Computed values

Within LDA, layered hexagonal Al0.67Sc0.33N alloyed with Y (8.33% of the cation sublattice), flat layers imposed (in-plane cell vectors of the wurtzite phase's (0001) plane scaled by +2% biaxial strain, one special quasi-random Al28Sc16Y4N48 cell) (remark: not checked against measurements) is found to have a lattice constant a of 3.376 Å and a c of 4.408 Å.
Within PBEsol, rock salt-type AlN:Zn,Hf (12.5% Zn, 12.5% Hf, relative to all cations) (zero external stress, random alloy modelled by one Al36Zn6Hf6N48 SQS) (remark: not checked against measurements) is found to have a lattice constant a of 4.166 Å.
Gd-doped wurtzite AlN with Gd on 4.17% of cation sites (zero external stress, random alloy modelled by one Al46Gd2N48 SQS) was studied in LDA (remark: not checked against measurements), where its lattice constant a equals 3.118 Å and its c equals 4.978 Å.
Within LDA, columnar-ordered Y-substituted wurtzite AlN (Y on 25% of cation sites, filled columns parallel to the c axis) (σ = 0, Al36Y12N48 supercell) (remark: not checked against measurements) is found to have a lattice constant a of 3.262 Å and a c of 5.059 Å.
Within RPBE, AlB2-type VB2 (space group P6/mmm) is found to have an a of 3.012 Å and a lattice constant c of 3.048 Å. Measurements on VB2 (P6/mmm) find a = 3.006, c = 3.056 Å.
Within r²SCAN+rVV10, a (111) superlattice of perovskite SrTiO3 and SrHfO3 (1 and 3 cation planes in turn, stress-free, space group P21/c, pseudocubic axes a ≤ b ≤ c) (remark: not checked against measurements) is found to have an a of 4.025 Å, a b of 4.037 Å, a lattice constant c of 4.037 Å, a formula-unit volume of 65.59 Å^3 and an average bond angle at anions shared by neighboring octahedra of 160.4 deg.
Within PBEsol, layered hexagonal AlN alloyed with In (16.7% of the cation sublattice), flat layers imposed (in-plane cell vectors of the wurtzite phase's (0001) plane scaled by +1% biaxial strain, one special quasi-random Al40In8N48 cell) (remark: not checked against measurements) is found to have a lattice constant a of 3.211 Å and a c of 4.588 Å.
Within r2SCAN, ZrO2 (polar orthorhombic Pca2₁) doped with Sc on 6.25% of the cation sublattice and charge-balanced by vacancies on 1.56% of O sites ((111) film, equibiaxial strain +2%, one SQS realization, cell contents Zr30Sc2O63) (remark: not checked against measurements) is found to have a lattice constant a of 5.320 Å, a lattice parameter b of 5.107 Å and a c of 5.142 Å.
wurtzite ZnO with Mg on 4.17% of the cation sites (stress-free, one quasi-random Zn46Mg2O48 cell) was studied in LDA (remark: not checked against measurements), where its lattice constant a equals 3.189 Å and its c equals 5.150 Å.
SrTiO3 with the perovskite structure ((110) film at -1% biaxial strain, space group Imm2, pseudocubic axes a ≤ b) was studied in r²SCAN+rVV10 (remark: not checked against measurements), where its a equals 3.891 Å, its b equals 3.892 Å, its lattice constant c equals 3.858 Å, its formula-unit volume equals 58.42 Å^3, its average bond angle at anions shared by neighboring octahedra equals 172.0 deg and its max. cell-angle deviation from 90° equals 1.0 deg.
Within PBEsol, ZB Al0.67Sc0.33N containing silicon dopants on 6.25% of cation sites and compensating cation vacancies at a site fraction of 2.08% (zero external stress, random alloy modelled by one Al28Sc16Si3N48 SQS) (remark: not checked against measurements) is found to have a lattice constant a of 4.525 Å.
a perovskite cell of 8 SrTiO3 units with 4 of its strontium atoms replaced by barium (one quasi-random cell, (001) film clamped to the lattice of SrRuO3, space group P42mc, pseudocubic axes a ≤ b) was studied in PBEsol (remark: not checked against measurements; for one orientation of the dopants), where its a equals 3.900 Å, its b equals 3.900 Å, its lattice constant c equals 4.003 Å, its formula-unit volume equals 60.88 Å^3 and its average bond angle at anions shared by neighboring octahedra equals 173.7 deg.